Calculated properties

Cu_3/RuAl(110) (clean surface), lowest flat-lying form
functional: PBEsol
shortest Cu-Cu internuclear distance in the cluster: 2.47 Å
shortest adsorbate–Ru(surface) distance: 2.39 Å
Bader charge transfer from the cluster to the support (positive when the cluster loses electrons): -0.51 e
Hirshfeld-partitioned net spin moment on the supported cluster: 0.0 Bohr magnetons
adhesion energy of the cluster to the support, without cluster relaxation energy (positive = attractive): 7.36 eV

a 4-atom Cu cluster on Ru(0001), with a full layer of H in fcc hollows, lowest flat-lying form
functional: r²SCAN+rVV10
shortest Cu-Cu internuclear distance in the cluster: 2.43 Å
shortest adsorbate–H(surface) distance: 1.88 Å
Bader charge transfer from the cluster to the support (positive when the cluster loses electrons): 0.81 e
Hirshfeld-partitioned net spin moment on the supported cluster: 0.0 Bohr magnetons
adhesion energy of the cluster to the support, without cluster relaxation energy (positive = attractive): 6.42 eV

Cu(100)-supported Cu5 cluster, lowest flat-lying form
functional: r²SCAN+rVV10
shortest Cu-Cu internuclear distance in the cluster: 2.46 Å
shortest adsorbate–Cu(surface) distance: 2.37 Å
Bader charge transfer from the cluster to the support (positive when the cluster loses electrons): -0.10 e
Hirshfeld-partitioned net spin moment on the supported cluster: 0.0 Bohr magnetons
adhesion energy of the cluster to the support, without cluster relaxation energy (positive = attractive): 11.07 eV

adsorbed Cu cluster of size n = 3 on W(110), lowest heaped or upright form
functional: r²SCAN+rVV10
shortest Cu-Cu internuclear distance in the cluster: 2.31 Å
shortest adsorbate–W(surface) distance: 2.51 Å
Bader charge transfer from the cluster to the support (positive when the cluster loses electrons): -0.47 e
Hirshfeld-partitioned net spin moment on the supported cluster: 0.0 Bohr magnetons
adhesion energy of the cluster to the support, without cluster relaxation energy (positive = attractive): 6.63 eV

Cu_4 on NH-terminated TiN(111), NH filling every site of the next N layer, lowest heaped or upright form
functional: r²SCAN+rVV10
remark: an idealized termination
shortest Cu-Cu internuclear distance in the cluster: 2.32 Å
shortest adsorbate–N(surface) distance: 2.00 Å
Bader charge transfer from the cluster to the support (positive when the cluster loses electrons): 1.12 e
Hirshfeld-partitioned net spin moment on the supported cluster: 0.0 Bohr magnetons
adhesion energy of the cluster to the support, without cluster relaxation energy (positive = attractive): 3.67 eV

Cu_2/TiO₂(110) (rutile, clean surface), lowest heaped or upright form
functional: r²SCAN+rVV10
remark: the heaped form may be barely stable, or a saddle; depends on the slab's thickness
shortest Cu-Cu internuclear distance in the cluster: 2.20 Å
shortest adsorbate–O(surface) distance: 1.98 Å
Bader charge transfer from the cluster to the support (positive when the cluster loses electrons): 0.39 e
Hirshfeld-partitioned net spin moment on the supported cluster: 0.3 Bohr magnetons
adhesion energy of the cluster to the support, without cluster relaxation energy (positive = attractive): 1.48 eV

Cu_5/InP(110) (clean surface), lowest flat-lying form
functional: r²SCAN+rVV10
shortest Cu-Cu internuclear distance in the cluster: 2.31 Å
shortest adsorbate–P(surface) distance: 2.18 Å
Bader charge transfer from the cluster to the support (positive when the cluster loses electrons): -0.02 e
Hirshfeld-partitioned net spin moment on the supported cluster: 0.3 Bohr magnetons
adhesion energy of the cluster to the support, without cluster relaxation energy (positive = attractive): 7.50 eV

a 3-atom Cu cluster on Ge(100)-(2×1), with one H on each dimer atom, lowest flat-lying form
functional: r²SCAN+rVV10
remark: the flat form isn't level
shortest Cu-Cu internuclear distance in the cluster: 2.32 Å
shortest adsorbate–H(surface) distance: 1.63 Å
Bader charge transfer from the cluster to the support (positive when the cluster loses electrons): 0.20 e
Hirshfeld-partitioned net spin moment on the supported cluster: 0.0 Bohr magnetons
adhesion energy of the cluster to the support, without cluster relaxation energy (positive = attractive): 3.78 eV

5-atom Cu cluster on α-SiO₂(101) (cristobalite) with a surface F density of 4.9 nm⁻², lowest flat-lying form
functional: r²SCAN+rVV10
shortest Cu-Cu internuclear distance in the cluster: 2.30 Å
shortest adsorbate–F(surface) distance: 2.49 Å
Bader charge transfer from the cluster to the support (positive when the cluster loses electrons): 0.14 e
Hirshfeld-partitioned net spin moment on the supported cluster: 1.0 Bohr magnetons
adhesion energy of the cluster to the support, without cluster relaxation energy (positive = attractive): 0.69 eV

3-atom Cu cluster on hydroxylated monoclinic HfO2(-111), with 2.3 terminal OH and 2.3 bridging OH per nm², lowest heaped or upright form
functional: r²SCAN+rVV10
shortest Cu-Cu internuclear distance in the cluster: 2.31 Å
shortest adsorbate–O(surface) distance: 1.99 Å
Bader charge transfer from the cluster to the support (positive when the cluster loses electrons): 0.13 e
Hirshfeld-partitioned net spin moment on the supported cluster: 0.7 Bohr magnetons
adhesion energy of the cluster to the support, without cluster relaxation energy (positive = attractive): 3.04 eV

Cu_4/MgO(100) (clean surface), lowest flat-lying form
functional: r²SCAN+rVV10
remark: the flat form isn't level
shortest Cu-Cu internuclear distance in the cluster: 2.31 Å
shortest adsorbate–O(surface) distance: 1.95 Å
Bader charge transfer from the cluster to the support (positive when the cluster loses electrons): -0.29 e
Hirshfeld-partitioned net spin moment on the supported cluster: 0.0 Bohr magnetons
adhesion energy of the cluster to the support, without cluster relaxation energy (positive = attractive): 3.04 eV

4-atom copper cluster supported on monolayer PtSe₂ in the 1T phase, lowest heaped or upright form
functional: r²SCAN+rVV10
shortest Cu-Cu internuclear distance in the cluster: 2.28 Å
shortest adsorbate–Se(surface) distance: 2.44 Å
Bader charge transfer from the cluster to the support (positive when the cluster loses electrons): 0.75 e
Hirshfeld-partitioned net spin moment on the supported cluster: 0.0 Bohr magnetons
adhesion energy of the cluster to the support, without cluster relaxation energy (positive = attractive): 3.86 eV

supported Cu_3 cluster on surface-fluorinated α-Al₂O₃(0001) carrying 15.3 bridge-bonded F atoms/nm², lowest heaped or upright form
functional: r²SCAN+rVV10
shortest Cu-Cu internuclear distance in the cluster: 2.25 Å
shortest adsorbate–F(surface) distance: 2.14 Å
Bader charge transfer from the cluster to the support (positive when the cluster loses electrons): 0.04 e
Hirshfeld-partitioned net spin moment on the supported cluster: 0.9 Bohr magnetons
adhesion energy of the cluster to the support, without cluster relaxation energy (positive = attractive): 0.54 eV

a 3-atom Cu cluster on Si(111), with one H on each top Si atom, lowest flat-lying form
functional: r²SCAN+rVV10
shortest Cu-Cu internuclear distance in the cluster: 2.27 Å
shortest adsorbate–H(surface) distance: 1.57 Å
Bader charge transfer from the cluster to the support (positive when the cluster loses electrons): 0.09 e
Hirshfeld-partitioned net spin moment on the supported cluster: 0.4 Bohr magnetons
adhesion energy of the cluster to the support, without cluster relaxation energy (positive = attractive): 2.94 eV

4-atom copper cluster supported on monolayer HfS₂ in the 1T phase, lowest heaped or upright form
functional: r²SCAN+rVV10
shortest Cu-Cu internuclear distance in the cluster: 2.33 Å
shortest adsorbate–S(surface) distance: 2.24 Å
Bader charge transfer from the cluster to the support (positive when the cluster loses electrons): 1.15 e
Hirshfeld-partitioned net spin moment on the supported cluster: 0.0 Bohr magnetons
adhesion energy of the cluster to the support, without cluster relaxation energy (positive = attractive): 4.98 eV

a 4-atom Cu cluster on Al(111), lowest heaped or upright form
functional: r²SCAN+rVV10
shortest Cu-Cu internuclear distance in the cluster: 2.37 Å
shortest adsorbate–Al(surface) distance: 2.43 Å
Hirshfeld-partitioned net spin moment on the supported cluster: 0.0 Bohr magnetons
adhesion energy of the cluster to the support, without cluster relaxation energy (positive = attractive): 7.45 eV

ZnO(10-10)-supported Cu_4 (clean surface, wurtzite phase), lowest heaped or upright form
functional: r²SCAN+rVV10
shortest Cu-Cu internuclear distance in the cluster: 2.23 Å
shortest adsorbate–O(surface) distance: 1.85 Å
Bader charge transfer from the cluster to the support (positive when the cluster loses electrons): 0.38 e
Hirshfeld-partitioned net spin moment on the supported cluster: 0.0 Bohr magnetons
adhesion energy of the cluster to the support, without cluster relaxation energy (positive = attractive): 4.85 eV

a 6-atom Cu cluster on Rh(111), lowest flat-lying form
functional: PBEsol
shortest Cu-Cu internuclear distance in the cluster: 2.50 Å
shortest adsorbate–Rh(surface) distance: 2.47 Å
Bader charge transfer from the cluster to the support (positive when the cluster loses electrons): 0.55 e
Hirshfeld-partitioned net spin moment on the supported cluster: 0.0 Bohr magnetons
adhesion energy of the cluster to the support, without cluster relaxation energy (positive = attractive): 10.93 eV

adsorbed Cu cluster of size n = 2 on Ir(111), lowest heaped or upright form
functional: r²SCAN+rVV10
shortest Cu-Cu internuclear distance in the cluster: 2.22 Å
shortest adsorbate–Ir(surface) distance: 2.51 Å
Bader charge transfer from the cluster to the support (positive when the cluster loses electrons): 0.18 e
Hirshfeld-partitioned net spin moment on the supported cluster: 0.0 Bohr magnetons
adhesion energy of the cluster to the support, without cluster relaxation energy (positive = attractive): 2.90 eV

Cu_6/GaAs(110) (clean surface), lowest flat-lying form
functional: r²SCAN+rVV10
remark: the flat form isn't level
shortest Cu-Cu internuclear distance in the cluster: 2.26 Å
shortest adsorbate–As(surface) distance: 2.25 Å
Bader charge transfer from the cluster to the support (positive when the cluster loses electrons): 0.11 e
Hirshfeld-partitioned net spin moment on the supported cluster: 0.0 Bohr magnetons
adhesion energy of the cluster to the support, without cluster relaxation energy (positive = attractive): 8.49 eV

Cu4 cluster adsorbed on the clean (-111) surface of monoclinic ZrO₂, lowest flat-lying form
functional: r²SCAN+rVV10
shortest Cu-Cu internuclear distance in the cluster: 2.25 Å
shortest adsorbate–O(surface) distance: 1.86 Å
Bader charge transfer from the cluster to the support (positive when the cluster loses electrons): 0.18 e
Hirshfeld-partitioned net spin moment on the supported cluster: 0.0 Bohr magnetons
adhesion energy of the cluster to the support, without cluster relaxation energy (positive = attractive): 4.73 eV

Cu_4/RuO₂(110) (clean surface), lowest flat-lying form
functional: PBEsol
remark: the slab's magnetism may be an artefact
shortest Cu-Cu internuclear distance in the cluster: 2.37 Å
shortest adsorbate–O(surface) distance: 1.90 Å
Bader charge transfer from the cluster to the support (positive when the cluster loses electrons): 1.35 e
Hirshfeld-partitioned net spin moment on the supported cluster: 0.0 Bohr magnetons
adhesion energy of the cluster to the support, without cluster relaxation energy (positive = attractive): 7.31 eV

Cu_2/NiAl(110) (clean surface), lowest flat-lying form
functional: r²SCAN+rVV10
shortest Cu-Cu internuclear distance in the cluster: 2.64 Å
shortest adsorbate–Ni(surface) distance: 2.30 Å
Bader charge transfer from the cluster to the support (positive when the cluster loses electrons): -0.58 e
Hirshfeld-partitioned net spin moment on the supported cluster: 0.0 Bohr magnetons
adhesion energy of the cluster to the support, without cluster relaxation energy (positive = attractive): 5.33 eV

a 3-atom Cu cluster on Mo(110), with half a layer of O in threefold hollows (2×1), lowest heaped or upright form
functional: r²SCAN+rVV10
shortest Cu-Cu internuclear distance in the cluster: 2.29 Å
shortest adsorbate–O(surface) distance: 1.93 Å
Bader charge transfer from the cluster to the support (positive when the cluster loses electrons): 0.51 e
Hirshfeld-partitioned net spin moment on the supported cluster: 0.0 Bohr magnetons
adhesion energy of the cluster to the support, without cluster relaxation energy (positive = attractive): 4.70 eV